DFT results

| Formula | Symmetry | Method | States at the Fermi level [per eV per atom] |
|---|---|---|---|
| Sc₂Rh₅Te | Pbam | DFT-r2SCAN | 0.46 |
| CoNi₄Ir | P1̄ | DFT-r2SCAN | 0.82 |
| Sc₆MgPt₅ | Immm | DFT-r2SCAN | 0.65 |
| CdMo6Se8 | R-3 | DFT-r2SCAN | 0.65 |
| Ca₃Ir₂Zn₃ | Pnma | DFT-r2SCAN | 0.42 |
| Ba5O4 | I4/m | r2SCAN+rVV10 | 0.31 |
| MgIn₄ | P4/mmm | DFT-r2SCAN | 0.38 |
| LaPt₄Zn₆ | P6̄m2 | DFT-r2SCAN | 0.27 |